{"compound": "Se2 Te1", "space_group": "C2", "system": "neutral missing tellurium atom, 24-atom cell, Te-rich", "method": "r²SCAN+D3(BJ)", "E_form [eV]": 1.46}
{"compound": "As1 Ir1 Te1", "space_group": "Pmn2_1", "system": "neutral iridium-on-tellurium antisite defect, 24-atom cell", "method": "PBEsol+SOC", "remark": "doubtful", "total magnetic moment per cell [Bohr magnetons]": 0.060, "largest local spin magnetic moment μ_spin [Bohr magnetons]": 0.021}
{"compound": "TaVO5", "space_group": "P4/n", "system": "(100) surface, 6.8 Å film", "method": "r²SCAN", "remark": "doubtful: it includes the strain energy of another functional's geometry", "specific surface energy [J/m^2]": 0.66}
{"compound": "RuIrNi2Al4 intermetallic", "space_group": "R-3m", "method": "HSE", "density of states within about 0.4 eV of the Fermi energy [states/eV per atom]": 0.384}